Computed values

At the ωB97X-D3(BJ) level, gaseous MoCp2Me⁺ (triplet, cation of: bis(cyclopentadienyl)(methyl)molybdenum) (remark: a ground state's spin is unsure) shows a net Hirshfeld spin population (α − β) on Me of 0.06.